Calculated properties

a-In–Ga–Zn–O with cation ratio In:Ga:Zn = 1:4:1, O atom (bonded to 3 Ga at 1.85 to 2.09 Å) (the lower in coupling of 2 such), defect-free, melt-quenched sample 8 | r2SCAN meta-GGA (remark: such values missed their lab check; a learned potential made the glass) | ¹⁷O QCC (C_Q): 3.89 MHz | electric-field-gradient (EFG) asymmetry η: 0.63